First-principles data

According to r2SCAN, hexagonal close-packed Re (-2.4% biaxial strain parallel to (0001)) (remark: doubtful) has a ⟨v_F⟩ of 6.039 10⁵ m/s.

According to r2SCAN, OsTi (space group Pm-3m) (lattice fixed to that of HfOs) (remark: doubtful) has a ⟨v_F⟩ of 5.037 10⁵ m/s.